Simulation summary

wurtzite gallium nitride (P63mc), F_N-S_N pair, spin magnetic moments of 1 and 0 μB in charge states +2 and +1, respectively by DD-r2SCAN (remark: one charge is never the lowest (negative U); the pair isn't bound at some charges; such values missed their lab check) => relaxation energy (charge +2, from the geometry of charge +1) 1.05 eV, Huang Rhys factor (charge +2, from the geometry of charge +1) 44, effective phonon energy (charge +2, along the +2/+1 configuration coordinate) 22 meV, relaxation energy (charge +1, from the geometry of charge +2) 1.14 eV, Huang Rhys factor (charge +1, from the geometry of charge +2) 35, effective phonon energy (charge +1, along the +2/+1 configuration coordinate) 30 meV
bixbyite yttrium oxide, N_O defect, spin magnetic moments of 0 and 1 μB in charge states +1 and 0, respectively by DFT (r2SCAN) (remark: one charge is never the lowest (negative U); the spin is unsure; from an extrapolated curve; such values missed their lab check) => relaxation energy (charge +1, from the geometry of charge 0) 1.37 eV
monoclinic HfO2 (P21/c), S on O's site next to interstitial H, on the O site with 3 Hf neighbours at a mean 2.08 Å, net spin 0 μB at charge +3 and 1 μB at charge +2 by HISS (remark: it has rearranged away from the named sites; a lower electronic state was found; one charge is never the lowest (negative U); such values missed their lab check) => relaxation energy (charge +3, from the geometry of charge +2) 2.77 eV, Huang Rhys factor (charge +3, from the geometry of charge +2) 46, effective phonon energy (charge +3, along the +3/+2 configuration coordinate) 58 meV, relaxation energy (charge +2, from the geometry of charge +3) 2.44 eV, Huang Rhys factor (charge +2, from the geometry of charge +3) 75, effective phonon energy (charge +2, along the +3/+2 configuration coordinate) 30 meV
monoclinic ZrO2 (P21/c), Pt on Zr's site, net spin 1 μB at charge +1 and 0 μB at charge 0 by DFT (r2SCAN) (remark: from an extrapolated curve; such values missed their lab check) => relaxation energy (charge +1, from the geometry of charge 0) 0.62 eV, Huang Rhys factor (charge +1, from the geometry of charge 0) 12